Simulation summary

## monoclinic CsPuO4 (P21/c, No. 14), temperature: 300, mass of: Cs, mass: 204.0
Boltzmann equation in PET-OMat, on a structure that the potential relaxed and DFT didn't, with Cs's mass set to 204 results
remark: without scattering by spins
κL along b at 300 K (BTE, MLIP, one element's mass modified): 1.33 W/m·K
c-axis κL at 300 K (MLIP, phonon BTE, one element's mass modified): 1.48 W/m·K

## monoclinic K8Ba7Cu8O15 (Pm, No. 6)
r2SCAN+U results
formation energy per atom: -1.77 eV atom⁻¹